compound	space group	method	calculated band gap [eV]
monoclinic HfSnSi$_{2}$O$_{8}$	Pm	LDA	2.3